| Compound | Symmetry | Case | Functional | Remark | PAW-sphere p spin population of the atom [electrons] |
|---|---|---|---|---|---|
| o-HfO2 | Pca21 | Ti_Hf-N_O complex, charge 0, spin 1/2, on the O site with 3 Hf at a mean 2.10 Å, about C1 symmetry, nucleus: O with 2 Hf at 2.04 to 2.14 Å and 1 Ti at 2.07 Å, 2.61 Å from the atom with the most spin | HSE06 | this charge is never the stable one; the electron may be partly the host's own | 0.030 |
| baddeleyite (ZrO2) | - | Y_Zr-N_O complex, charge -1, spin 1/2, on the O site with 4 Zr at a mean 2.21 Å, about C1 symmetry, nucleus: O with 3 Zr at 2.13 to 2.24 Å and 1 Y at 2.29 Å, 2.81 Å from the atom with the most spin | HSE06 | this charge is never the stable one | 0.017 |
| α-Al2O3 | R-3c | Mg on Al's site next to Si on Al's site, charge -1, spin 1/2, about C1 symmetry, nucleus: O with 1 Si at 1.74 Å and 3 Al at 1.87 to 2.12 Å, 1.74 Å from the atom with the most spin | HSE06 | this charge is never the stable one | 0.034 |